Computed values

Calculations on neutral v_{Au} (site 3 of 7) in orthorhombic BiIn3Au12 (No. 38) (32-atom host supercell, chemical potentials taken from the elemental phases) with r²SCAN yield a ΔEf of 0.12 eV. Calculations on neutral v_{Nb} (site 1 of 5) in triclinic Nb8AsP7 (No. 1) (32-atom host supercell, chemical potentials taken from the elemental phases) with MACE-MPA-0 (machine-learned potential) yield a ΔEf of 2.86 eV. Calculations on a neutral O interstitial in FrHO (Cmc21) (36-atom cell, from the pure elements) with PBEsol yield a ΔEf of 2.33 eV. With HSE06, we obtain for neutral v_{Cs} in tetragonal Cd2Mg2CsAs3 (No. 99) (32-atom host supercell, chemical potentials taken from the elemental phases) (remark: doubtful: it includes the strain energy of another functional's geometry) a ΔEf of 3.02 eV. With PET-OMAD-S (machine-learned potential), we obtain for neutral Pt_{Nb} in tetragonal AuPt9Nb2 (No. 123) (24-atom host supercell, chemical potentials taken from the elemental phases) a ΔEf of 2.59 eV. With HSE06, we obtain for a neutral F vacancy in Cs2MnF2Cl4 (I4/mmm) (36-atom cell, from the pure elements) (remark: doubtful: it includes the strain energy of another functional's geometry) a ΔEf of 2.18 eV. With r2SCAN+rVV10, we obtain for a neutral O vacancy in K3CoN6O12 (Fm-3) (44-atom cell, from the pure elements) a ΔEf of 2.25 eV. With PBEsol, we obtain for a neutral As vacancy (next to 3 Al and 1 Ga) in Ga3Al3N4As2 (P3m1) (36-atom cell, from the pure elements) a ΔEf of -0.99 eV. With HSE06, we obtain for neutral Pb_{i} in orthorhombic Pb2SeTe (No. 59) (32-atom host supercell, chemical potentials taken from the elemental phases) (remark: doubtful: it includes the strain energy of another functional's geometry) a ΔEf of 2.20 eV. With r2SCAN+rVV10, we obtain for neutral v_{Cu} (next to 3 Co and 9 Cu) in trigonal Cu2NiCo (No. 156) (36-atom host supercell, chemical potentials taken from the elemental phases) (remark: doubtful: it includes the strain energy of another functional's geometry) a ΔEf of 1.36 eV. With r²SCAN, we obtain for neutral Nb_{i} in trigonal NbTaN (No. 164) (24-atom host supercell, chemical potentials taken from the elemental phases) a ΔEf of 9.13 eV. Calculations on neutral H_{i} in rhombohedral barium hexafluoroplumbate(IV) (BaPbF6) (No. 166) (24-atom host supercell, chemical potentials taken from the elemental phases) with PBEsol yield a ΔEf of -0.30 eV. Calculations on neutral v_{Ag} in tetragonal AgCrY2C (No. 123) (30-atom host supercell, chemical potentials taken from the elemental phases) with PBEsol yield a ΔEf of 1.63 eV. With PET-OMat-S (machine-learned potential), we obtain for neutral Mn_{Mg} in trigonal MnMg3N3 (No. 143) (42-atom host supercell, chemical potentials taken from the elemental phases) a ΔEf of 1.18 eV. Calculations on a neutral Fe vacancy in FePt2Ni5 (Cmmm) (32-atom cell, from the pure elements) with r²SCAN (remark: doubtful: it includes the strain energy of another functional's geometry) yield a ΔEf of 1.78 eV. Calculations on neutral v_{Rb} in trigonal TcRb2F6 (No. 164) (27-atom host supercell, chemical potentials taken from the elemental phases) with r2SCAN+D3(BJ) yield a ΔEf of 4.09 eV. Calculations on neutral v_{Pd} (4-fold site) in orthorhombic Pd2RbF5 (No. 74) (32-atom host supercell, chemical potentials taken from the elemental phases) with HSE06 (remark: doubtful: it includes the strain energy of another functional's geometry) yield a ΔEf of -2.80 eV. With WC, we obtain for a neutral Co-on-Al antisite (next to 6 Al, 4 Cu and 1 Rh) in RhCoCu2Al6 (P3m1) (30-atom cell, from the pure elements) (remark: doubtful: it includes the strain energy of another functional's geometry) a ΔEf of 1.55 eV. With optPBE-vdW, we obtain for neutral Ar_{i} in tetragonal SnSc8Sb5 (No. 82) (28-atom host supercell, chemical potentials taken from the elemental phases) (remark: doubtful: it includes the strain energy of another functional's geometry) a ΔEf of 5.73 eV. Calculations on neutral P_{Pd} (10-fold site) in trigonal Pd6Y2P3 (No. 157) (33-atom host supercell, chemical potentials taken from the elemental phases) with PBEsol yield a ΔEf of 0.41 eV. With r2SCAN+D3(BJ)-ATM, we obtain for a neutral Ta vacancy in HfTaPd6 (P63/mmc) (48-atom cell, from the pure elements) a ΔEf of 1.28 eV. With SevenNet-0 (machine-learned potential), we obtain for neutral v_{Na} in trigonal RuNa2F6 (No. 162) (27-atom host supercell, chemical potentials taken from the elemental phases) a ΔEf of 3.52 eV. With SevenNet-0 (machine-learned potential), we obtain for neutral v_{Ir} (site 1 of 3) in orthorhombic Ir5Ta3 (No. 65) (Ir-rich environment, 32 atoms per supercell) a ΔEf of 2.00 eV. Calculations on neutral Cl_{Br} in tetragonal TlRbClBr (No. 123) (32-atom host supercell, chemical potentials taken from the elemental phases) with r²SCAN yield a ΔEf of -0.31 eV. Calculations on neutral v_{Hg} in rhombohedral HgK2Cs2As2 (No. 166) (28-atom host supercell, chemical potentials taken from the elemental phases) with PBEsol yield a ΔEf of 1.66 eV. Calculations on neutral v_{Ge} in tetragonal GaZn2Ru4Ge (No. 123) (32-atom host supercell, chemical potentials taken from the elemental phases) with r²SCAN yield a ΔEf of 4.16 eV. With r²SCAN, we obtain for neutral W_{Mo} in tetragonal Mo2WTa (No. 123) (32-atom host supercell, chemical potentials taken from the elemental phases) a ΔEf of 0.10 eV. Calculations on neutral v_{Ni} (next to 2 Au and 6 Sn) in trigonal SnNiAuIn (No. 156) (36-atom host supercell, chemical potentials taken from the elemental phases) with MACE-MPA-0 (machine-learned potential) yield a ΔEf of 0.68 eV. With r²SCAN, we obtain for a neutral Sb-on-Au antisite in AuSb (Fm-3m) (32-atom cell, Sb-rich) (remark: doubtful) a ΔEf of 0.38 eV. With r²SCAN, we obtain for neutral Te_{Se} in monoclinic Zn3MgSeTe3 (No. 8) (32-atom host supercell, chemical potentials taken from the elemental phases) (remark: doubtful: it includes the strain energy of another functional's geometry) a ΔEf of 0.63 eV. With r2SCAN+D3(BJ)-ATM, we obtain for a neutral V-on-Ta antisite (site 1 of 2) in Ta2NbV2N5 (P3m1) (40-atom cell, from the pure elements) a ΔEf of 0.02 eV. Calculations on neutral v_{Cu} in tetragonal Al2CuLiSe4 (No. 121) (32-atom host supercell, chemical potentials taken from the elemental phases) with vdW-DF2 (remark: doubtful: it includes the strain energy of another functional's geometry) yield a ΔEf of 0.41 eV.